Simulation summary

Nb₂Ru₃Sn₂ (R3m) / PBEsol (remark: doubtful: the gap is so narrow that the bands may be crossed or inverted) / computed band gap: 0.05 eV
VSe₅ (Cmcm), opposite spins on successive (001) layers / HSE06+D3(BJ) / net moment: 0.00 μB/atom
MnFe3 (R-3m) / PBEsol / density of states within about 0.2 eV of the Fermi level: 1.190 states/eV per atom / mean Fermi velocity: 2.746 10⁵ m/s / spin polarisation near the Fermi level: 48.43 % / largest spin moment on one atom: 1.988 μB
Mn₄ZnGaN₂ (P-6m2) / r2SCAN+rVV10 / energy of formation: -0.37 eV/atom
CoPtNi₂Si₅ (P3m1) / PBEsol / volume: 13.3 Å³/atom
BaPb3O4 (P-62c) / TASK / hole mass (harmonic mean over directions): 1.109 m_e
Li₃AcSb₂ (P-3m1) / MS0 / energy of formation: -0.89 eV/atom
Pb6Cd4Se4TeS5 (Pm) / HSE06 / shortest distance from Cd to its first shell of neighbours: 2.653 Å / longest distance from Cd to its first shell of neighbours: 3.426 Å
ErZnSn (P6₃/mmc) / MACE-MPA-0 (machine-learned potential) / energy of formation: -0.49 eV/atom
Ti₂VMoC₄ (C2/m) / PET-OMat-S (machine-learned potential) / lowest optical phonon at the zone centre (negative if imaginary): 153.3 cm⁻¹
CrRuP (Pnma), at p = 5 GPa / PBEsol / largest spin moment on one atom: 2.233 μB / median energy of the optical transitions: 1.405 eV
SrAuAl₂Ge (I4mm) / LDA (VWN) / density of states within about 0.2 eV of the Fermi level: 0.259 states/eV per atom